DFT results

B2GP-PLYP-D3(BJ)//ωB97X-D3(BJ) gives gaseous MnCp(C2Me2)(CO) (name: (2-butyne)(carbonyl)(cyclopentadienyl)manganese) (remark: the singlet is spin-contaminated, so the true gap may differ much; a ground state's spin is unsure; spin-contaminated) an E_el(S = 0) − E_el(S = 1) of -0.58 eV.

PBE0-D3(BJ)//ωB97X-D3(BJ) predicts that gaseous V(NHMe)4⁻ (triplet, anion of: tetrakis(methylamido)vanadium) (remark: the singlet is spin-contaminated, so the true gap is probably about twice this) has an E_el(S = 0) − E_el(S = 1) of 0.46 eV.